1. Mn3ZnS2Te2 [R3m], on the lattice of Cd3ZnS2Te2: HSE06 nearest-neighbor distance averaged over all atoms 2.551 Å, average of the 4 shortest interatomic distances from the Mn site 2.669 Å
2. wurtzite CdSe, uniaxial ε_[1-100] = +2%, ε⊥ = 0: r2SCAN nearest-neighbor distance averaged over all atoms 2.674 Å, smallest first-neighbour distance of cadmium 2.674 Å, longest Cd bond length in the first coordination shell 2.680 Å
3. Hf2MoNi [P4/mmm], on the lattice of Hf2MoPd: r2SCAN nearest-neighbor distance averaged over all atoms 2.863 Å, average of the 14 shortest interatomic distances from the Ni site 3.054 Å
4. L12 TaCo3 [Pm-3m], +1.5% biaxial strain in the (001) plane, other dimensions held: r2SCAN nearest-neighbor distance averaged over all atoms 2.565 Å, smallest first-neighbour distance of cobalt 2.565 Å, longest Co bond length in the first coordination shell 2.584 Å
5. Ti2GeSi3 [P4/mmm], on the lattice of W2GeSi3: r2SCAN nearest-neighbor distance averaged over all atoms 2.601 Å, average of the 10 shortest interatomic distances from the Ti site 2.641 Å
6. Zr5Zn [P-62m], +2.25% shear strain between [1-100] and [11-20]: r2SCAN nearest-neighbor distance averaged over all atoms 3.031 Å, smallest first-neighbour distance of zirconium 2.954 Å, longest Zr bond length in the first coordination shell 3.260 Å
7. orthorhombic Al4As3Sb [#25], (001) in-plane biaxial strain of +1%, no out-of-plane cell relaxation: r2SCAN nearest-neighbor distance averaged over all atoms 2.503 Å, smallest first-neighbour distance of aluminum 2.466 Å, longest Al bond length in the first coordination shell 2.658 Å
8. IrO2 [P42/mnm], +1.12% shear strain between [100] and [001]: r2SCAN nearest-neighbor distance averaged over all atoms 1.959 Å, smallest first-neighbour distance of oxygen 1.959 Å, longest O bond length in the first coordination shell 1.996 Å
9. rhombohedral AuIrTe2 [#166]: HSE06 nearest-neighbor distance averaged over all atoms 2.604 Å, unit-cell parameter a 4.018 Å, c 23.23 Å, average of the 4 shortest interatomic distances from the Te site 2.635 Å
10. layered hexagonal MgMoN2, uniaxial ε_[11-20] = +1.6%, ε⊥ = 0: r2SCAN nearest-neighbor distance averaged over all atoms 2.126 Å, smallest first-neighbour distance of nitrogen 2.118 Å, longest N bond length in the first coordination shell 2.165 Å
11. rhombohedral NaAlPb2O6 [#146], constrained to the NaFePb2O6 lattice: r2SCAN nearest-neighbor distance averaged over all atoms 2.030 Å, average of the 6 shortest interatomic distances from the Al site 1.957 Å
12. WRu2Ni [P4/mmm], on the lattice of NbRu2Ni: r2SCAN nearest-neighbor distance averaged over all atoms 2.672 Å, average of the 12 shortest interatomic distances from the W site 2.686 Å
13. chalcopyrite CuGaS2 [I-42d], +1.5% biaxial strain in the (001) plane, other dimensions held: HSE06 nearest-neighbor distance averaged over all atoms 2.321 Å, smallest first-neighbour distance of sulfur 2.309 Å, longest S bond length in the first coordination shell 2.357 Å
14. orthorhombic MoAlSi [#43], constrained to the TaAlSi lattice: r2SCAN nearest-neighbor distance averaged over all atoms 2.618 Å, average of the 10 shortest interatomic distances from the Mo site 2.754 Å
15. tetragonal HfTiGe2O8 [#82], constrained to the HfZrGe2O8 lattice: r2SCAN nearest-neighbor distance averaged over all atoms 1.842 Å, average of the 8 shortest interatomic distances from the Ti site 2.162 Å
16. monoclinic Cu2CdPbS2Se2 [#5], shear strain of +1.2% between the [010] and [100] directions: r2SCAN nearest-neighbor distance averaged over all atoms 2.396 Å, smallest first-neighbour distance of selenium 2.442 Å, longest Se bond length in the first coordination shell 2.705 Å
17. Ba2LaZrO6 [C2/m], -2.4% uniaxial strain along [010], other dimensions held: r2SCAN nearest-neighbor distance averaged over all atoms 2.230 Å, smallest first-neighbour distance of zirconium 2.084 Å, longest Zr bond length in the first coordination shell 2.108 Å
18. rhombohedral Au3InSnBi [#146], shear strain of +5.4% between the [11-20] and [1-100] directions: r2SCAN nearest-neighbor distance averaged over all atoms 2.859 Å, smallest first-neighbour distance of indium 2.860 Å, longest In bond length in the first coordination shell 3.177 Å
19. tetragonal Cu2MnSiSe4 [#121], constrained to the Cu2CdSiSe4 lattice: HSE06 nearest-neighbor distance averaged over all atoms 2.382 Å, average of the 4 shortest interatomic distances from the Mn site 2.610 Å
20. orthorhombic MnNiO2 [#65], constrained to the MgNiO2 lattice: PBEsol (remark: doubtful) nearest-neighbor distance averaged over all atoms 2.071 Å
21. trigonal SrCrF6 [#149], constrained to the SrMoF6 lattice: r2SCAN nearest-neighbor distance averaged over all atoms 1.921 Å, average of the 6 shortest interatomic distances from the Cr site 1.837 Å
22. trigonal SrCuO6I [#149], uniaxial ε_[1-100] = +1.5%, ε⊥ = 0: HSE06 (remark: doubtful: two programs disagree under PBEsol) nearest-neighbor distance averaged over all atoms 1.960 Å, smallest first-neighbour distance of strontium 2.535 Å, longest Sr bond length in the first coordination shell 2.551 Å
23. hexagonal YAl2 [#191], (0001) in-plane biaxial strain of +2%, no out-of-plane cell relaxation: r2SCAN nearest-neighbor distance averaged over all atoms 2.841 Å, smallest first-neighbour distance of yttrium 3.205 Å, longest Y bond length in the first coordination shell 3.580 Å
24. rhombohedral InGaS2 [#160], uniaxial ε_[0001] = +1%, ε⊥ = 0: r2SCAN+D3(BJ) nearest-neighbor distance averaged over all atoms 2.429 Å, smallest first-neighbour distance of gallium 2.370 Å, longest Ga bond length in the first coordination shell 2.442 Å